First-principles data

Crystal	System	Method	Remark	Result	experimental value
Zn on ZnSe(110)	-	r²SCAN with HSE06 band edges	this method failed a lab check: a barrier's change between two contacts on one III–V crystal; this method failed a lab check: a barrier's change between two nitrides or other such compounds on Si or Ge	electron injection barrier 0.70 eV; hole injection barrier 1.59 eV	Zn on ZnSe: Schottky barrier for electrons = 0.85 eV ((001) face, laterally homogeneous contact)
MgWO₄ (110) [P2/c] covered by CoGe (100) [C2/m]	-	r²SCAN+rVV10	-	shortest film–substrate distance 1.92 Å; interface dipole 0.20 eV	-
a-ZrO₂ with a largely disordered PdTi overlayer, with 7 O/nm² at the interface	-	r²SCAN	a learned potential made the glass	metal work function after separation from the dielectric 4.584 eV	-
Sr₃GeO (100) [Pnma] grown on BaZrO₃ (110) [Pm-3m]	-	r²SCAN+rVV10 with HSE06 band edges	-	VBM of Sr₃GeO relative to BaZrO₃ 4.57 eV; CBM of Sr₃GeO relative to BaZrO₃ 0.55 eV	-
film of Ti (0001) on δ-MoN-structured MoN (10−10)	-	r²SCAN+rVV10	-	equilibrium interface separation d_eq 1.00 Å	-
S in place of Si at the interface of NiSi(010) on Si(001)	1.69×10¹⁴ per cm²	r²SCAN	a nearly equal site gives another shift; an idealized interface; this method failed its lab check	substitutional impurity energy on the silicon site in the bulk region of NiSi, referenced to the principal interface site 1.20 eV	-
Os contact to In₂AsP (110)	-	r²SCAN with HSE06 band edges	this method failed a lab check: a barrier's change between two contacts on one III–V crystal; this method failed a lab check: a barrier's change between two nitrides or other such compounds on Si or Ge	electron injection barrier -0.46 eV; hole injection barrier 1.21 eV	-
Sr5Ge3 on Ge(110)	-	r²SCAN	-	areal energy density of the interface 0.28 J/m^2	-
P63/mmc Ti2AlC(0001) on I-4 ZnGa2S4(100)	-	r²SCAN+rVV10 with HSE06 band edges	this method failed a lab check: a barrier's change between two metals on one substrate	electron injection barrier 1.84 eV; hole injection barrier 1.73 eV	-
VSn2 on AlGaN2(0001)	-	r²SCAN with HSE06 band edges	this method failed its lab check	electron injection barrier 0.48 eV; hole injection barrier 3.71 eV	-
VNi2Ga on c-BN(110)	-	r²SCAN with HSE06 band edges	this method failed its lab check	electron injection barrier 2.71 eV; hole injection barrier 3.07 eV	-
BeAu contact to InAlP₂ (110)	-	r²SCAN	-	areal energy density of the interface 0.75 J/m^2	-
SnF₃ (100) [Fm-3m] covered by FePd (001) [P4/mmm]	-	r²SCAN+rVV10	-	shortest film–substrate distance 2.01 Å; interface dipole -0.89 eV	-
La₂O₂Te (102) [I4/mmm] grown on La₂O₂Se (01-11) [P-3m1]	-	r²SCAN+rVV10 with HSE06 band edges	-	VBM of La₂O₂Te relative to La₂O₂Se 1.18 eV; CBM of La₂O₂Te relative to La₂O₂Se 0.53 eV	-
film of Co (0001) on wurtzite-structured AlN (10−10)	-	r²SCAN+rVV10	this method failed its lab check	work of separation 2.34 J/m^2; W_ad (capped at 2γ_metal) 2.34 J/m^2; contact angle θ 95 deg	-
Pd2Ga on InGaAs2(001)	-	r²SCAN	-	areal energy density of the interface 0.83 J/m^2	-
Pm-3n Nb3Te(110) on I4/mmm Pt2Si(101)	-	r²SCAN+rVV10	-	work of separation 4.51 J/m^2; shortest film–substrate distance 2.59 Å; work function difference (Nb₃Te minus Pt₂Si) -1.37 eV	-
AuZn (110) [Pm-3m] covered by TaRu (101) [P4/mmm]	-	r²SCAN+rVV10	-	work of separation 3.52 J/m^2; shortest film–substrate distance 2.76 Å; work function difference (TaRu minus AuZn) -0.36 eV	-
KMgF₃ (100) [Pm-3m] covered by TaRu (101) [P4/mmm]	-	r²SCAN+rVV10	this method failed a lab check: work of separation	work of separation 0.92 J/m^2	-
Fd-3m TiW(100) [bcc (100)] on C2/m MnPS3(001)	-	r²SCAN+rVV10	this method failed a lab check: work of separation	work of separation 3.00 J/m^2	-
crystalline Au3Ni on amorphous HfO2 with 4.5 O/nm² between them	-	r²SCAN with HSE06 band edges	a learned potential made the glass; doubtful	hole injection barrier 1.638 eV	-
F-43m AlP(110) on Cmcm TlI(001)	-	r²SCAN+rVV10	-	work of separation 0.62 J/m^2; shortest film–substrate distance 2.66 Å; interface dipole 0.94 eV	-
PbI₂/SbI₃ bilayer	-	r²SCAN+rVV10 with HSE06 band edges	this method failed a lab check: barrier for holes	VBM of SbI₃ relative to PbI₂ 0.335 eV	-
W (111) [Im-3m] on FeBO₃ (0001) [R-3c]	-	r²SCAN+rVV10 with HSE06 band edges	this method failed a lab check: a barrier's change between two metals on one substrate	electron injection barrier 1.01 eV; hole injection barrier 2.72 eV	-